Calculated properties

Ni2GaSi (P21)
functional: r2SCAN
formation energy: -0.4 eV/atom

ZnTiNb2O8 (No. 115), (1 1 2) slab
functional: r2SCAN
surface energy: 0.9 J/m2

LaMgSn (No. 62), H(i) center
functional: r2SCAN
binding energy of one added H atom: 0.70 eV
volume that one added H atom takes up: 1.0 Å³
change of the cell's net moment with one H atom added: -0.88 μB

Ta6Ga2Ge9As (No. 5)
functional: r2SCAN
density: 11.25 g/cm³
energy above competing phases: 54 meV/atom
cohesive energy: 5.29 eV/atom
states at Fermi level: 0.36 per eV per atom

ordered Mg0.8Zn0.2Se (No. 160)
functional: r2SCAN+rVV10
volume: 25 Å³/atom

cobaltic oxide (Co2O3) (No. 141)
functional: r2SCAN+U
formation energy: -1.1 eV/atom

magnesium fluoride (MgF2) (No. 141)
functional: PBEsol
mean surface energy of the equilibrium shape: 0.56 J/m²
share of the equilibrium shape on its main form of face: 79 %
flatness of the equilibrium shape: 1
elongation of the equilibrium shape: 1.12
sphericity of the equilibrium shape: 0.89
formation energy of a 5 nm particle: -3.445 eV per atom

C15 ZrZn2 (No. 227)
functional: r2SCAN
net magnetic moment: 0.4 μB/atom
experiment: saturation moment per atom 0.04 μB (0 K, sample A)